## famatinite Cu₃SbS₄ (I4̄2m, no. 121), Ru_{Sb}, 1-in-4 replacement
DFT-HSE06 results
D(E) averaged from about 0.4 eV below to about 0.4 eV above EF: 0.147 states/eV per atom